| Crystal | Case | Functional | Remark | Result |
|---|---|---|---|---|
| P6_3mc ZnO with a substitutional Si_Zn concentration of 5.9×10²⁰ cm⁻³ (1.39% of Zn sites) | neutral dopants in a periodic supercell, undoped r2SCAN lattice parameters, without SOC | TASK on r2SCAN geometries | the same calculation in HSE06 missed its lab check | theoretical band gap change of the undoped host at the same electron concentration in a jellium background -0.061 eV; increase in the optical gap ΔEg,opt (undoped host, equal electron density in jellium) 1.230 eV; Drude effective mass of the pure host with as many conduction electrons on a homogeneous positive background 0.458 m_e; bare plasma energy of the jellium-doped host at the same electron density 1.88 eV |
| Te-doped 3C-SiC (F-43m, 4.5×10²⁰ cm⁻³, 0.926% of Si sites substituted) | neutral dopants in a periodic supercell, undoped r2SCAN lattice parameters, without SOC | LAK on r2SCAN geometries | the same calculation in HSE06 missed its lab check | theoretical band gap change of the undoped host at the same electron concentration in a jellium background -0.030 eV; Drude effective mass of the pure host with as many conduction electrons on a homogeneous positive background 0.356 m_e; bare plasma energy of the jellium-doped host at the same electron density 1.86 eV |
| 2H-MoSe2 (P63/mmc) with 6.25% of the Se atoms replaced by P (2.0×10²¹ cm⁻³) | neutral dopants periodically arranged in the layered bulk, cell fixed to the undoped r2SCAN+rVV10 one, spin-orbit interaction omitted | LAK on r2SCAN+rVV10 geometries | the same calculation in HSE06 missed its lab check | theoretical band gap change of the undoped host at the same hole concentration in a jellium background 0.002 eV; conductivity effective mass of the undoped host with an equal hole concentration in jellium 1.07 m_e; unscreened ħω_p (undoped host, same hole concentration in jellium) 1.61 eV |
| vanadium-doped 2H-WSe2 (P63/mmc) at a doping level of 3.2×10²⁰ atoms/cm³ (2% W-site substitution) | neutral dopants periodically arranged in the layered bulk, cell fixed to the undoped r2SCAN+rVV10 one, spin-orbit interaction omitted | TASK on r2SCAN+rVV10 geometries | the same calculation in HSE06 missed its lab check | theoretical band gap change of the undoped host at the same hole concentration in a jellium background 0.002 eV |
| SiGe:B (F-43m, N_B = 7.3×10²⁰ cm⁻³, 3.12% of Ge sites) | ordered alloy, periodically repeated neutral dopants, lattice constants fixed at the undoped r2SCAN values, no SOC | LAK on r2SCAN geometries | the same calculation in HSE06 missed its lab check | theoretical band gap change of the undoped host at the same hole concentration in a jellium background 0.015 eV; conductivity effective mass of the undoped host with an equal hole concentration in jellium 0.335 m_e; unscreened ħω_p (undoped host, same hole concentration in jellium) 1.74 eV |
| P6_3mc ZnO with a substitutional Al_Zn concentration of 5.9×10²⁰ cm⁻³ (1.39% of Zn sites) | neutral dopants in a periodic supercell, undoped r2SCAN lattice parameters, without SOC | r2SCAN | the same calculation in HSE06 missed its lab check | theoretical band gap change of the undoped host at the same electron concentration in a jellium background -0.012 eV; increase in the optical gap ΔEg,opt (undoped host, equal electron density in jellium) 0.947 eV; Drude effective mass of the pure host with as many conduction electrons on a homogeneous positive background 0.395 m_e; bare plasma energy of the jellium-doped host at the same electron density 1.43 eV |
| 4H-SiC:N (P63mc, 1.56% of C sites, [N] = 7.6×10²⁰ cm⁻³) | r2SCAN cell dimensions of the dopant-free crystal, periodic neutral dopants, k site 4-fold coordinated by Si, local point group 3m, spin-orbit effects excluded | LAK on r2SCAN geometries | the same calculation in HSE06 missed its lab check; another form is close in energy, and other methods may prefer it | theoretical band gap change of the undoped host at the same electron concentration in a jellium background -0.019 eV; Drude effective mass of the pure host with as many conduction electrons on a homogeneous positive background 0.432 m_e; bare plasma energy of the jellium-doped host at the same electron density 1.55 eV |
| GaAs:Be (F-43m, N_Be = 6.9×10²⁰ cm⁻³, 3.12% of Ga sites) | neutral dopants in a periodic supercell, undoped r2SCAN lattice parameters, without SOC | LAK on r2SCAN geometries | the same calculation in HSE06 missed its lab check | theoretical band gap change of the undoped host at the same hole concentration in a jellium background 0.000 eV; blue shift of the absorption edge of the undoped host at the same hole concentration in jellium 0.414 eV; conductivity effective mass of the undoped host with an equal hole concentration in jellium 0.427 m_e; unscreened ħω_p (undoped host, same hole concentration in jellium) 1.49 eV |
| 3C-SiC (F-43m) with As on 3.7% of the C sites (1.8×10²¹ cm⁻³) | periodic array of neutral dopants, at the undoped r2SCAN lattice, no spin-orbit coupling | LAK on r2SCAN geometries | the same calculation in HSE06 missed its lab check | theoretical band gap change of the undoped host at the same electron concentration in a jellium background -0.060 eV; Drude effective mass of the pure host with as many conduction electrons on a homogeneous positive background 0.385 m_e; bare plasma energy of the jellium-doped host at the same electron density 2.53 eV |
| 3C-SiC (F-43m) containing 3.0×10²¹ cm⁻³ of substitutional As_Si (6.25% of the Si sublattice) | neutral dopants in a periodic supercell, undoped r2SCAN lattice parameters, without SOC | TASK on r2SCAN geometries | the same calculation in HSE06 missed its lab check | theoretical band gap change of the undoped host at the same electron concentration in a jellium background -0.087 eV; Drude effective mass of the pure host with as many conduction electrons on a homogeneous positive background 0.382 m_e; bare plasma energy of the jellium-doped host at the same electron density 3.30 eV |
| GaAs (F-43m) with 6.25% of the Ga atoms replaced by Ge (1.4×10²¹ cm⁻³) | neutral dopants in a periodic supercell, undoped r2SCAN lattice parameters, without SOC | HSE06 on r2SCAN geometries | this method missed its lab check | theoretical band gap change of the undoped host at the same electron concentration in a jellium background -0.014 eV |
| Sc-substituted ZnO (P63mc, Zn-site dopant fraction 2.78%, dopant concentration 1.2×10²¹ cm⁻³) | neutral dopants in a periodic supercell, undoped r2SCAN lattice parameters, without SOC | r2SCAN | the same calculation in HSE06 missed its lab check | theoretical band gap change of the undoped host at the same electron concentration in a jellium background -0.025 eV; increase in the optical gap ΔEg,opt (undoped host, equal electron density in jellium) 1.335 eV; Drude effective mass of the pure host with as many conduction electrons on a homogeneous positive background 0.469 m_e; bare plasma energy of the jellium-doped host at the same electron density 1.86 eV |
| InAs (F-43m) with Mg on 3.12% of the In sites (5.6×10²⁰ cm⁻³) | periodic array of neutral dopants, at the undoped r2SCAN+rVV10 lattice, no spin-orbit coupling | TASK on r2SCAN geometries | the same calculation in HSE06 missed its lab check | theoretical band gap change of the undoped host at the same hole concentration in a jellium background 0.012 eV; blue shift of the absorption edge of the undoped host at the same hole concentration in jellium 0.376 eV; conductivity effective mass of the undoped host with an equal hole concentration in jellium 0.462 m_e; unscreened ħω_p (undoped host, same hole concentration in jellium) 1.29 eV |
| R3m phase of InGaZnO4 with hafnium impurities occupying 6.25% of the gallium lattice sites (7.7×10²⁰ per cm³) | periodically doped crystal, Ga and Zn segregated by layer, neutral dopants, cell held at the pristine r2SCAN size and shape, no spin-orbit interaction | LAK on r2SCAN geometries | the same calculation in HSE06 missed its lab check | theoretical band gap change of the undoped host at the same electron concentration in a jellium background 0.010 eV; increase in the optical gap ΔEg,opt (undoped host, equal electron density in jellium) 0.990 eV; Drude effective mass of the pure host with as many conduction electrons on a homogeneous positive background 0.393 m_e; bare plasma energy of the jellium-doped host at the same electron density 1.64 eV |
| GaAs:C (F-43m, N_C = 8.1×10²⁰ cm⁻³, 3.7% of As sites) | neutral dopants in a periodic supercell, undoped r2SCAN lattice parameters, without SOC | TASK on r2SCAN geometries | the same calculation in HSE06 missed its lab check | theoretical band gap change of the undoped host at the same hole concentration in a jellium background 0.009 eV; blue shift of the absorption edge of the undoped host at the same hole concentration in jellium 0.473 eV; conductivity effective mass of the undoped host with an equal hole concentration in jellium 0.406 m_e; unscreened ħω_p (undoped host, same hole concentration in jellium) 1.66 eV |
| GaAs (F-43m) with Te on 1.56% of the As sites (3.4×10²⁰ cm⁻³) | periodic array of neutral dopants, at the undoped r2SCAN lattice, no spin-orbit coupling | TASK on r2SCAN geometries | the same calculation in HSE06 missed its lab check | theoretical band gap change of the undoped host at the same electron concentration in a jellium background -0.006 eV |
| 3C-SiC (F-43m) containing 1.5×10²¹ cm⁻³ of substitutional Bi_C (3.12% of the C sublattice) | neutral dopants in a periodic supercell, undoped r2SCAN lattice parameters, without SOC | HSE06 on r2SCAN geometries | this method missed its lab check | theoretical band gap change of the undoped host at the same electron concentration in a jellium background -0.052 eV; Drude effective mass of the pure host with as many conduction electrons on a homogeneous positive background 0.358 m_e; bare plasma energy of the jellium-doped host at the same electron density 2.41 eV |
| InGaZnO4 (space group R3m) doped with 3.1×10²¹ cm⁻³ Zr on 25% of the In sites | periodically doped crystal, Ga and Zn segregated by layer, neutral dopants, cell held at the pristine r2SCAN size and shape, no spin-orbit interaction | LAK on r2SCAN geometries | the same calculation in HSE06 missed its lab check | theoretical band gap change of the undoped host at the same electron concentration in a jellium background 0.034 eV; increase in the optical gap ΔEg,opt (undoped host, equal electron density in jellium) 2.003 eV; Drude effective mass of the pure host with as many conduction electrons on a homogeneous positive background 0.644 m_e; bare plasma energy of the jellium-doped host at the same electron density 2.56 eV |
| 1.85 at.% B-substituted Si (Fd-3m, impurity density 9.2×10²⁰ cm⁻³) | neutral dopants in a periodic supercell, undoped r2SCAN lattice parameters, without SOC | TASK on r2SCAN geometries | the same calculation in HSE06 missed its lab check | theoretical band gap change of the undoped host at the same hole concentration in a jellium background 0.020 eV; conductivity effective mass of the undoped host with an equal hole concentration in jellium 0.339 m_e; unscreened ħω_p (undoped host, same hole concentration in jellium) 1.93 eV |
| In-substituted ZnO (P63mc, Zn-site dopant fraction 2.78%, dopant concentration 1.2×10²¹ cm⁻³) | neutral dopants in a periodic supercell, undoped r2SCAN lattice parameters, without SOC | LAK on r2SCAN geometries | the same calculation in HSE06 missed its lab check | theoretical band gap change of the undoped host at the same electron concentration in a jellium background -0.009 eV; increase in the optical gap ΔEg,opt (undoped host, equal electron density in jellium) 1.313 eV; Drude effective mass of the pure host with as many conduction electrons on a homogeneous positive background 0.469 m_e; bare plasma energy of the jellium-doped host at the same electron density 1.86 eV |
| 0.781 at.% B-substituted Si (Fd-3m, impurity density 3.9×10²⁰ cm⁻³) | neutral dopants in a periodic supercell, undoped r2SCAN lattice parameters, without SOC | TASK on r2SCAN geometries | the same calculation in HSE06 missed its lab check | theoretical band gap change of the undoped host at the same hole concentration in a jellium background 0.009 eV; conductivity effective mass of the undoped host with an equal hole concentration in jellium 0.314 m_e; unscreened ħω_p (undoped host, same hole concentration in jellium) 1.30 eV |
| GaAs:Zn (F-43m, N_Zn = 3.4×10²⁰ cm⁻³, 1.56% of Ga sites) | neutral dopants in a periodic supercell, undoped r2SCAN lattice parameters, without SOC | TASK on r2SCAN geometries | the same calculation in HSE06 missed its lab check | theoretical band gap change of the undoped host at the same hole concentration in a jellium background 0.004 eV; blue shift of the absorption edge of the undoped host at the same hole concentration in jellium 0.288 eV; conductivity effective mass of the undoped host with an equal hole concentration in jellium 0.385 m_e; unscreened ħω_p (undoped host, same hole concentration in jellium) 1.11 eV |
| GaAs (F-43m) with Si on 6.25% of the Ga sites (1.4×10²¹ cm⁻³) | periodic array of neutral dopants, at the undoped r2SCAN lattice, no spin-orbit coupling | r2SCAN | the same calculation in HSE06 missed its lab check | theoretical band gap change of the undoped host at the same electron concentration in a jellium background -0.008 eV |
| SiGe (F-43m) with In on 1.56% of the Ge sites (3.7×10²⁰ cm⁻³) | ordered alloy, periodic array of neutral dopants, at the undoped r2SCAN lattice, no spin-orbit coupling | r2SCAN | the same calculation in HSE06 missed its lab check | theoretical band gap change of the undoped host at the same hole concentration in a jellium background 0.008 eV; conductivity effective mass of the undoped host with an equal hole concentration in jellium 0.299 m_e; unscreened ħω_p (undoped host, same hole concentration in jellium) 1.30 eV |